formula, symmetry, functional, calculated absorption edge offset above Eg [eV], direct-transition absorption onset at α = 10 × 10⁴ cm⁻¹ [eV], α_dir(589 nm) [per μm], theoretical maximum power conversion efficiency of a 0.5 μm thick solar cell from direct absorption [%]
Ga2 Mg2 S1 Se4, P-3m1, r2SCAN+rVV10 shifted to the HSE06 gap, 0.85, 3.45, 0.47, 14.5